Calculated properties

r²SCAN+rVV10 on r²SCAN geometries run on cubic CaO [Fm-3m], brittle cleavage parallel to the (211) crystallographic plane, calcium and oxygen in the top layer of each fracture surface, split between planes spaced 0.98 Å apart (remark: not checked against measurements) finished: relaxed work of separation (both faces together, in the 1×1 cell) = 4.39 J/m², rigid work of separation (both faces together, unrelaxed) = 6.62 J/m², peak traction (in rigid separation, estimated at r2SCAN's peak opening) = 31.5 GPa
r²SCAN on r²SCAN+rVV10 geometries run on pristine Rh(111), intact adsorbed tBuNH2, coverage 1.01 × 10¹⁴ cm⁻² finished: work function with the adsorbate = 3.81 eV
PBEsol on HSE06 geometries run on HfZrO4 [Pc], Y on Zr's site next to Y on Zr's site, polar orthorhombic phase, Hf and Zr in alternate (001) planes, charge -1, spin 1/2, about C1 symmetry, nucleus: Zr with 7 O at 1.98 to 2.27 Å, 3.09 Å from the atom with the most spin (remark: this charge is never the stable one) finished: quadrupole coupling eQVzz/h of ⁹¹Zr = 26.9 MHz, net spin on the atom (in its Voronoi cell) = -0.004 electrons
HSE06 on r²SCAN geometries run on a-In-Ga-O (cation ratio In:Ga = 1:5), O atom (bonded to 3 Ga at 1.82 to 1.89 Å) (the lower in coupling of 2 such), non-defective cell, melt-quench realization 8 (remark: such values missed their lab check; a learned potential made the glass) finished: quadrupole coupling C_Q of ¹⁷O = 5.05 MHz